DFT results

hydroxyl-covered m-HfO2(-111) with terminal OH at 2.3/nm², bridging OH at 2.3/nm² and H2O at 2.3/nm², surface Hf atom (bonded to 6 O, and to O of the adsorbate; 2.0 Å below the adsorbate-free surface's top heavy atom) beside intact adsorbed iPrOH, coverage = 0.76/nm2 by r²SCAN ΔSCF on r²SCAN+rVV10 geometries (remark: its lab check passed, but had no case like this; less sure for a transition metal in a compound) => core-level Hf 4f7/2 binding-energy shift (relative to the substrate's own line) 0.28 eV, initial-state part of the Hf 4f7/2 shift (relative to the substrate's own line) 0.17 eV, final-state (screening) part of the Hf 4f7/2 shift (relative to the substrate's own line) 0.11 eV